First-principles data

[r2SCAN+SOC] hexagonal TaNb2CN2 (#187), Zr-for-Nb substitution (ZrNb) (next to 3 C and 3 N), on 1 of 16 sublattice sites: density of states N(E) averaged over approximately E_F ± 0.4 eV = 0.328 states/eV per atom